The (010) surface plane of Zn3STe2 (No. 8) (6.3 Å film) was studied in GGA-PBEsol, where its conduction band minimum below the vacuum level equals 3.74 eV.
Within r2SCAN+rVV10, a two-dimensional crystal of ordered GaSe0.5S0.5 (No. 164) (4 layers) is found to have a conduction band minimum below the vacuum level of 3.78 eV.
Within DFT-LDA, the (110) surface of BeZnO2 (I-42d) (6.0 Å film) is found to have a conduction band minimum below the vacuum level of 3.94 eV.
The (100) surface plane of In3PAsSb (No. 44) (6.5 Å film) was studied in GGA-PBE, where its conduction band minimum below the vacuum level equals 4.44 eV.
A two-dimensional crystal of ordered In0.5Ga0.5Se (No. 8) (1 layer) was studied in optB86b-vdW, where its conduction band minimum below the vacuum level equals 4.36 eV.
Within HSE06@PBE, the (010) surface of AlTaO4 (Pbcn) (16.9 Å film) is found to have a conduction band minimum below the vacuum level of 3.08 eV.
The (101) surface plane of Co2SrAs2 (No. 139) (3.8 Å film) was studied in GGA-PBE, where its conduction band minimum below the vacuum level equals 4.31 eV.
The (100) surface plane of Sc4O3Se2S (No. 5) (13.2 Å film) was studied in GGA-PBE (remark: doubtful: the cells may differ in a second way, such as a distortion that only some of them made, so their differences needn't come from the stated change), where its conduction band minimum below the vacuum level equals 3.92 eV.
The (100) surface of Ga2Al3P2As3 (Imm2) (4.0 Å film) was studied in GGA-PBE, where its conduction band minimum below the vacuum level equals 3.68 eV.
A sheet of InGa5Te5Se (Cm) (2 layers) was studied in PBE+D3(BJ) (remark: doubtful), where its conduction band minimum below the vacuum level equals 4.12 eV.
A sheet of W3Se5S was studied in r²SCAN (remark: doubtful), where its conduction band minimum below the vacuum level equals 3.82 eV.
The (11-20) surface of MgZnO2 (P3m1) (4.9 Å film) was studied in GGA-PBEsol, where its conduction band minimum below the vacuum level equals 3.48 eV.
Within optB88-vdW, the (110) surface of BaSrO2 (P4/mmm) (13.6 Å film) is found to have a conduction band minimum below the vacuum level of 1.45 eV.
Within GGA-PBEsol, the (11-20) surface plane of Cd2MgPAs (No. 156) (6.3 Å film) is found to have a conduction band minimum below the vacuum level of 4.84 eV.
The (010) surface plane of diaspore-type ScHO2 (8.1 Å film) was studied in GGA-PBE, where its conduction band minimum below the vacuum level equals 1.81 eV.
Within PBE+D3(BJ), the (100) surface of rutile GeO2 (P42/mnm) (11.1 Å film) is found to have a conduction band minimum below the vacuum level of 6.21 eV.
A thin (100)-oriented layer of ordered GaP0.5As0.5 (about 8 Å thick ({11-20} on the underlying hexagonal axes), with N for the outermost As) was studied in revPBE, where its conduction band minimum below the vacuum level equals 3.89 eV.
A two-dimensional crystal of Pb3GeS4 was studied in DFT-LDA (remark: doubtful), where its conduction band minimum below the vacuum level equals 2.90 eV.
The (110) surface plane of antifluorite Na2S (No. 225) (13.9 Å film) was studied in HSE06@PBE, where its conduction band minimum below the vacuum level equals 2.16 eV.
Within PBEsol+D3, the (110) surface plane of KI (No. 221) (12.3 Å film) is found to have a conduction band minimum below the vacuum level of 2.17 eV. Experimentally, KI (Fm-3m) has an electron affinity of 1.1 eV.
Within PBE+D3, a two-dimensional crystal of 2H-SnS2 (2 layers) is found to have a conduction band minimum below the vacuum level of 5.40 eV. Experiment gives SnS2 (P-3m1) an electron affinity of 4.2 eV.
Within GGA-PBE, the (100) surface plane of ordered GaP0.8As0.2 (No. 44) (5.9 Å film) is found to have a conduction band minimum below the vacuum level of 4.85 eV.
A two-dimensional crystal of 4H-PbI2 (2 layers) was studied in DFT-LDA, where its conduction band minimum below the vacuum level equals 3.88 eV.
Within GGA-PBEsol, the (010) surface of Cs2HfS3 (P21/m) (5.8 Å film) is found to have a conduction band minimum below the vacuum level of 2.46 eV.